(101) NbW$_3$Mo$_2$ surface [P4/mmm], film 12.0 angstroms in thickness; SG4 (remark: doubtful: it includes the strain energy of another functional's geometry); surface energy γ: 3.81 J/m²
(001) Rh$_2$Ni$_3$ surface [Immm], film 19.2 angstroms in thickness; WC (remark: doubtful: it includes the strain energy of another functional's geometry); surface energy γ: 2.73 J/m²
(100) Ba$_2$AgO$_4$ surface [I4/mmm], film 10.3 angstroms in thickness; MACE-MPA-0 (machine-learned potential); surface energy γ: 0.76 J/m²
(001) CrRu$_3$ surface [Pmmn], film 4.6 angstroms in thickness; PBEsol; surface energy γ: 2.98 J/m²
(100) Rh$_3$Al surface [I4/mmm], film 7.6 angstroms in thickness; BEEF-vdW (remark: doubtful: it includes the strain energy of another functional's geometry); surface energy γ: 2.21 J/m²
(001) RuCoAl surface [Cmcm], film 4.2 angstroms in thickness; LDA (remark: doubtful: it includes the strain energy of another functional's geometry); surface energy γ: 2.36 J/m²
(110) Hf$_2$MnIr surface [P4/mmm], film 4.5 angstroms in thickness; PBEsol+SOC (remark: doubtful: it includes the strain energy of another functional's geometry); surface energy γ: 2.18 J/m²
(101) Fe$_3$B$_2$ surface [P4/mbm], film 7.5 angstroms in thickness; PBEsol; surface energy γ: 3.23 J/m²
(010) InGa$_2$AsSb$_2$ surface [Imm2], film 12.9 angstroms in thickness; PET-OMat-S+D3(BJ) (machine-learned potential); surface energy γ: 0.63 J/m²
(101) Mg$_5$Ni surface [P4/mmm], film 9.0 angstroms in thickness; HSE06 (remark: doubtful: it includes the strain energy of another functional's geometry); surface energy γ: 0.85 J/m²
(110) Pd$_5$Ag$_4$Zn surface [P4/mmm], film 8.0 angstroms in thickness; r2SCAN+D3(BJ)-ATM (remark: doubtful: it includes the strain energy of another functional's geometry); surface energy γ: 1.59 J/m²
Ti3NSe [Cmcm], (110) surface, 9.2 Å film; SevenNet-0 (machine-learned potential); surface energy γ: 1.56 J/m²
(100) UCuBi$_2$ surface [P4/nmm], film 4.5 angstroms in thickness; r2SCAN (remark: not the ground state; doubtful: it includes the strain energy of another functional's geometry); surface energy γ: 0.41 J/m²
(100) Y$_2$Sb surface [P4/nmm], film 8.8 angstroms in thickness; r2SCAN+SOC (remark: doubtful: it includes the strain energy of another functional's geometry); surface energy γ: 1.02 J/m²
(110) Nb$_5$Mo$_3$ surface [P4/mmm], film 6.8 angstroms in thickness; PBEsol; surface energy γ: 2.77 J/m²
(100) ordered Sr$_{0.8}$Ca$_{0.2}$S surface [I4/mmm], film 4.2 angstroms in thickness; HISS (remark: doubtful: it includes the strain energy of another functional's geometry); surface energy γ: 0.76 J/m²
(11$\bar{2}$0) MgTi$_5$ surface [P$\bar{6}$m2], film 7.3 angstroms in thickness; r2SCAN+rVV10 (remark: doubtful: it includes the strain energy of another functional's geometry); surface energy γ: 1.94 J/m²
(100) WRhPtNi surface [I$\bar{4}$m2], film 5.7 angstroms in thickness; PBEsol; surface energy γ: 3.14 J/m²
In2Al3P3Sb2 [R3m], (11-20) surface, 6.2 Å film; r2SCAN; surface energy γ: 0.63 J/m²
(001) Ba$_2$Se$_3$ surface [P$\bar{1}$], film 6.5 angstroms in thickness; GAM; surface energy γ: 0.27 J/m²
(110) Cs$_2$Ga$_2$As$_2$O surface [C2/m], film 11.4 angstroms in thickness; r2SCAN+D4; surface energy γ: 0.42 J/m²
(11$\bar{2}$0) Sc$_2$Au$_4$ZnGa surface [R$\bar{3}$m], film 11.5 angstroms in thickness; HSE06 (remark: doubtful: it includes the strain energy of another functional's geometry); surface energy γ: 1.03 J/m²
tetragonal BaPdSiGe₂ [I4mm, tetragonal], (1 0 0) face, film thickness 9.0 Å; PBEsol; surface energy γ: 0.87 J/m²
(110) Ta$_2$W surface [Cmcm], film 9.4 angstroms in thickness; EAM (force field); surface energy γ: 2.61 J/m²
Cd3O2Cl2 [P21/c], (001) surface, 8.9 Å film; r2SCAN; surface energy γ: 0.64 J/m²
(110) Ta$_2$Ru$_3$ surface [I4/mmm], film 4.5 angstroms in thickness; PET-MAD-S 1.6 (machine-learned potential); surface energy γ: 2.48 J/m²
(100) BaAgBi surface [P4/nmm], film 12.4 angstroms in thickness; SevenNet-0 (machine-learned potential); surface energy γ: 0.33 J/m²
(001) scheelite-type scandium orthovanadate surface [I4$_1$/a], film 10.5 angstroms in thickness; PBEsol+U; surface energy γ: 0.64 J/m²
FeSbSe [P21/c], (010) surface, 12.1 Å film; r2SCAN; surface energy γ: 0.98 J/m²
(100) Pt$_7$Ag$_4$ surface [C2/m], film 8.9 angstroms in thickness; PBEsol; surface energy γ: 1.57 J/m²
Nb3B2 [P4/mbm], (101) surface, 8.7 Å film; PBEsol; surface energy γ: 3.62 J/m²
(100) Au$_2$Ag surface [Cmcm], film 4.1 angstroms in thickness; PBEsol; surface energy γ: 1.20 J/m²